Formula  System  Functional  Remark  Result
otherwise hydrogen-terminated Si(110) surface  reaction SiH3CH3(g) → SiH2CH3* + H* (dissociative adsorption) at two bonded surface atoms (bare Ge and bare Ge), 1.25 nm² surface cell  transition-state theory on HSE06-D3(BJ)//r²SCAN+rVV10  r2SCAN+rVV10 missed its lab check on barriers  log10 of the rate in s⁻¹ per unoccupied site for gas-phase reactant at 1 Torr crossing the barrier at 400 °C -0.1; log10 of the rate in s⁻¹ per unoccupied site for gas-phase reactant at 1 Torr crossing the barrier at 600 °C 0.4; log10 of the rate in s⁻¹ per unoccupied site for gas-phase reactant at 1 Torr crossing the barrier at 800 °C 0.7; log10 of the rate in s⁻¹ per unoccupied site for gas-phase reactant at 1 Torr crossing the barrier at 1000 °C 1.0; lg(k/s⁻¹), adsorbed state → TS, at 400 °C 6.6; lg(k/s⁻¹), adsorbed state → TS, at 600 °C 7.8
an adlayer of atomic H on W(110)  1.14 nm² cell  rev-vdW-DF2  -  work function at a coverage of 0.9 per nm² 5.01 eV; mean atoms-in-molecules (Bader) net charge per adsorbate at 0.9 per square nanometre -0.46 e; work function at a coverage of 2.6 per nm² 4.97 eV; mean atoms-in-molecules (Bader) net charge per adsorbate at 2.6 per square nanometre -0.46 e; work function at a coverage of 5.3 per nm² 4.88 eV; mean atoms-in-molecules (Bader) net charge per adsorbate at 5.3 per square nanometre -0.46 e